Computed values

Task: estimate the hybrid DFT (HSE06) result for a phosphorus-on-silicon substitution (P_{Si}) in 4H-silicon carbide (site 2a at 0 0 0) (remark: further charges may be stable).
Answer: transition level ε(+/0) measured down from the CBM 0.05 eV
In the lab, SiC (4H, P63mc) shows a defect level below the conduction band of 54 meV (for P, donor).